| Compound | Symmetry | Case | Functional | Remark | Isotropic ⁵⁹Co hyperfine coupling a [MHz] | Axial ⁵⁹Co hyperfine coupling b (A∥ = a + 2b) [MHz] |
|---|---|---|---|---|---|---|
| wurtzite aluminum nitride | P6₃mc | Co_Al, charge -1, spin 3/2, about C3v symmetry, nucleus: Co with 4 N at 2.02 to 2.03 Å, part of the defect and with the most spin | r²SCAN on HSE06 geometries | transition-metal guests' couplings missed their lab check; the orbital term is left out, and may be large; in a test radical the isotropic part was over 25% off the all-electron value | -93.7 | -4.52 |